PBE predicts that the (001) surface of TaNbW2 (C2/c) (4.6 Å film) has an E<sub>vac</sub> − E<sub>F</sub> of 4.53 eV.

SevenNet-l3i5 (machine-learned potential) predicts that CoCuAl (F-43m) (remark: without LO-TO splitting) has a highest Γ-point phonon frequency of 308 cm-1.

r2SCAN predicts that a neutral N vacancy in wurtzite InN (P63mc) (36-atom cell) has a mean outward relaxation of the nearest neighbours around the defect of -0.046 Å and a largest atomic shift in the host crystal of 0.051 Å.

SevenNet-l3i5+D3(BJ) (machine-learned potential) predicts that a neutral As antisite on the Sb site in Ga<sub>3</sub>As<sub>2</sub>Sb (Cm, monoclinic) (30-atom supercell, referenced to the pure elements) has a ΔE<sub>f</sub> of -0.46 eV.

r²SCAN+rVV10 predicts that an atomically thin sheet of 3R-MoSe<sub>2</sub> (R3m, rhombohedral) (1 ML) has an electron effective mass of 0.50 m_0.

HSE06 predicts that the (11-20) surface of Al<sub>2</sub>AsSb (R3m, rhombohedral) (10.6 Å slab) has a valence band maximum below the vacuum level of 5.41 eV.

PET-MAD-S 1.6 (machine-learned potential) gives Nb2SiN (Amm2) a formation energy from the elements of -0.61 eV/atom.

PBEsol gives InGaAl4As4Sb2 (Cm) a mass per unit volume of 4.518 g/cm3, a ⟨d<sub>NN</sub>⟩ of 2.504 Å, a lattice parameter a of 7.208 Å, a lattice constant b of 12.53 Å, a lattice parameter c of 7.208 Å and a conventional-cell β of 109.4 deg.

PBE+D3(BJ) gives a neutral Se monovacancy (site 4 of 4) in WMo<sub>3</sub>S<sub>4</sub>Se<sub>4</sub> (Pm, monoclinic) (24 atoms per supercell) a mean outward relaxation of the nearest neighbours around the defect of -0.053 Å and a largest atomic shift in the host crystal of 0.067 Å.

optB86b-vdW gives an atomically thin sheet of Mo<sub>4</sub>STe<sub>7</sub> (Pm, monoclinic) (1 ML) (remark: doubtful) an E<sub>vac</sub> − E<sub>F</sub> of 4.54 eV.

PET-OMAD-S (machine-learned potential) predicts that In<sub>5</sub>Ga<sub>2</sub>AlP<sub>8</sub> (Pm, monoclinic) has a bulk elastic modulus of 69 GPa.

PBE predicts that the (110) surface of MnPtAs (F-43m) (8.4 Å film) (remark: doubtful: it includes the strain energy of another functional's geometry) has a surface energy of 1.03 J/m^2.

PBEsol gives the (11-20) surface of InGa2Sb2Bi (P3m1) (6.7 Å film) an E<sub>vac</sub> − E<sub>F</sub> of 4.48 eV.

r²SCAN+rVV10 gives a neutral O monovacancy (4-fold site) in ScLaBiFeO<sub>6</sub> (R3, rhombohedral) (30-atom supercell, referenced to the pure elements) (remark: not the ground state; doubtful: it includes the strain energy of another functional's geometry) a ΔE<sub>f</sub> of 5.01 eV.

r2SCAN predicts that the (0001) surface of rh-In<sub>2</sub>O<sub>3</sub> (4.9 Å slab) has an EA of 4.05 eV. When In2O3 (Ia-3) is measured, the electron affinity is 4.5 eV.

PBEsol predicts that CuAuIn2 (Cmmm) has a formation energy from the elements of -0.02 eV/atom.

PET-OMAD-S+D3(BJ) (machine-learned potential) predicts that Li<sub>4</sub>Zn<sub>3</sub>CdP<sub>4</sub> (P-43m, cubic) has a VRH shear modulus G of 52.33 GPa, a Hill-averaged Young's modulus of 127.2 GPa, an ω<sub>max</sub>(Γ) of the simulation cell of 441.8 cm-1, an energy of mixing ΔE<sub>mix</sub> (reference states: LiZnP and LiCdP, both in space group F-43m) of 8.535 meV atom⁻¹, a ν<sub>VRH</sub> of 0.215 and a longitudinal wave speed c<sub>L</sub> in a polycrystal of 5.880 km/s.

PBE predicts that Br substituting for S in Hf2S (P63/mmc) (1 in 8) has a lattice parameter a of 3.378 Å, a lattice parameter c of 11.94 Å, a mean distance between the dopant and its 6 nearest neighbours of 2.748 Å and a relative change in volume per atom of 1.014 %.

PBE gives the (111) surface of Sn (Fm-3m, cubic) (11.2 Å slab) a ⟨d<sub>NN</sub>⟩ of 3.332 Å, a film thickness (nucleus to nucleus) of 8.288 Å and a shortest interatomic distance of 3.332 Å.

LDA gives an atomically thin sheet of YLuCl<sub>6</sub> (C2, monoclinic) (4L) an EA of 3.76 eV.

PBE predicts that BeTiB (P-6m2, hexagonal) has a density of electronic states g(E) within roughly 0.2 eV on either side of the Fermi level of 0.400 states/eV per atom and an avg. Fermi velocity v<sub>F</sub> of 4.788 10⁵ m/s.

PBEsol gives Ga<sub>3</sub>Al<sub>2</sub>PAs<sub>4</sub> (Cm, monoclinic) an electron effective mass of 0.08 m_0.

r2SCAN predicts that the (010) surface of MnPd<sub>4</sub>Zn (P2<sub>1</sub>/m, monoclinic) (4.1 Å slab) (remark: not the ground state; doubtful) has a spin polarization P close to the Fermi level of -6.23 %.

PBEsol predicts that HfTiO4 (Cm) has a lattice parameter a of 12.72 Å, a lattice constant b of 3.857 Å, a lattice parameter c of 6.725 Å and a conventional-cell β of 107.1 deg.

rSCAN gives HgZn5Se2Te4 (P3m1) a theoretical largest gap near E<sub>F</sub> of 0.761 eV and a theoretical HOMO-LUMO energy gap ΔE<sub>HL</sub> of 0.761 eV.

PET-OMat-S (machine-learned potential) gives HfNb<sub>2</sub>CN<sub>2</sub> (Immm, orthorhombic) a V/N of 11.5 Å^3/atom.

SCAN gives the (100) surface of CaMgH4 (P21/m) (5.8 Å film) an EA of 2.81 eV.

LDA gives the (10-10) surface of epsilon-TiO (7.3 Å slab) an E<sub>vac</sub> − E<sub>F</sub> of 3.54 eV. Experimentally, TiO (phase not stated) has a work function of 4.7 eV (photoemission spectroscopy).

PBE gives Pd<sub>4</sub>Pt<sub>2</sub>Ge<sub>3</sub> (Amm2, orthorhombic) a density of electronic states g(E) within roughly 0.4 eV on either side of the Fermi level of 0.244 states/eV per atom and an energy of mixing ΔE<sub>mix</sub> (reference states: Pt<sub>2</sub>Ge and Pd<sub>2</sub>Ge, both in space group P-62m) of -29.09 meV atom⁻¹.

PBE gives neutral interstitial Pb in YPb<sub>2</sub>TaO<sub>6</sub> (Amm2, orthorhombic) (30 atoms per supercell) a theoretical largest gap near E<sub>F</sub> of 0.329 eV and a theoretical HOMO-LUMO energy gap ΔE<sub>HL</sub> of 0.000 eV.

PBE gives the (10-10) surface of hcp Tc (P63/mmc) (11.8 Å film) an E<sub>vac</sub> − E<sub>F</sub> of 4.45 eV. As measured, Tc (P63/mmc) has a work function of 4.88 eV (polycrystal).

PBE gives a slab model of the (10-10) surface of La (thickness t ≈ 10 Å) a density of electronic states g(E) within roughly 0.2 eV on either side of the Fermi level of 1.887 states/eV per atom.